Computed values

At the DD-PBE0 on HSE06 geometries level, the (Sc_{Zr} + Va_{O}) complex in baddeleyite (zirconia) (charge 0, spin 1/2, on the O site with 3 Zr at a mean 2.09 Å, about C1 symmetry, nucleus: Sc with 6 O at 2.06 to 2.22 Å, part of the defect, 4.16 Å from the atom with the most spin) (remark: transition-metal guests' couplings missed their lab check) shows an isotropic ⁴⁵Sc hyperfine coupling a of 34.2 MHz and an axial ⁴⁵Sc hyperfine coupling b (A∥ = a + 2b) of 6.87 MHz.
According to DFT-HSE06, the (Sc_{Al} + Ti_{Al}) complex in AlN (aluminum nitride) (charge -1, spin 1, about Cs symmetry, nucleus: Sc with 4 N at 2.05 to 2.09 Å, part of the defect, 2.85 Å from the atom with the most spin) (remark: transition-metal guests' couplings missed their lab check; the orbital term is left out, and may be large) has an isotropic ⁴⁵Sc hyperfine coupling a of -7.31 MHz and an axial ⁴⁵Sc hyperfine coupling b (A∥ = a + 2b) of 4.46 MHz.
At the DFT-HSE06 level, the (As_{Si} + Sc_{Si}) complex in 4H-silicon carbide (4H polytype, charge +1, spin 1/2, on the hexagonal site of Si and the quasi-cubic site of Si, about Cs symmetry, nucleus: Sc with 5 C at 2.09 to 2.89 Å, part of the defect, 2.16 Å from the atom with the most spin) (remark: transition-metal guests' couplings missed their lab check) shows an isotropic ⁴⁵Sc hyperfine coupling a of 66.0 MHz and an axial ⁴⁵Sc hyperfine coupling b (A∥ = a + 2b) of 32.1 MHz.